formula  case  theory  lowest optical phonon at the zone centre (negative if imaginary) [cm⁻¹]
1T-titanium disulphide  +2% axial strain along [11-20] at fixed cross-section  rVV10  83.78